Formula  Case  Functional  Remark  Result
Al,Gd-codoped polar orthorhombic (Pca2_1) ZrO$_{2}$ with Al on 3.12% and Gd on 3.12% of the cation sites and compensating vacancies on 1.56% of the O sites  zero stress, single Zr$_{30}$AlGdO$_{63}$ SQS cell, homogeneous polarization switching with polar and spacer layers interchanged  r2SCAN meta-GGA  not checked against measurements  ΔE$_{sw}$ (switching barrier) 23.6 meV per formula unit; ΔE(reversed − initial), same dopant site occupancy 20.3 meV per formula unit; switched charge density along c divided by two (P$_{s}$) 41.5 μC cm⁻²
fluorinated monoclinic HfO2(-111), with 18.3 F per nm²  ligand transfer F* + B(CH3)3 → CH3* + BF(CH3)2, which hands CH3 to a top Hf atom (originally bonded to 5 F and 3 O), 1.31 nm² cell  rev-vdW-DF2//r²SCAN+rVV10  not checked against measurements; the starting site has a lower form; the surface is metastable, as it has a lower form  adsorption energy before reaction (negative if bound) -0.31 eV; ΔE$_{r}$ from isolated reactants to desorbed products 0.75 eV; ΔE$_{rxn}$ (separated reactants → adsorbed products, before desorption) 0.74 eV; energy change on desorption of the gaseous product 0.01 eV
adsorbed RuF5 on Ru(0001)  -  r²SCAN+rVV10//rev-vdW-DF2  the same calculation in rev-vdW-DF2 missed its lab check on binding energies  ΔG of adsorption at 200 °C and a pressure of 10 Pa, harmonic adsorbate model -3.49 eV; ΔG of adsorption at 300 °C and a pressure of 10 Pa, harmonic adsorbate model -3.20 eV; ΔG of adsorption at 400 °C and a pressure of 10 Pa, harmonic adsorbate model -2.92 eV
amorphous Ga-Zn-O with Ga:Zn = 5:1  O atom (neighbours Ga at 1.84 Å (which has 4 O), Ga at 1.85 Å (3 O), Zn at 2.08 Å (4 O); 2.9 Å from the defect) at an O vacancy (charge +1; the missing O was bonded to 2 Ga and 1 Zn; nearest metals Ga at 1.9 Å, Ga at 2.0 Å, Zn at 2.5 Å, Ga at 3.0 Å and Ga at 3.2 Å)  r2SCAN meta-GGA  a learned potential made the glass; this form is never the stable one in HSE06  integrated s spin density within the atom's PAW sphere 0.009 electrons; on-site p spin magnetisation within the PAW radius 0.098 electrons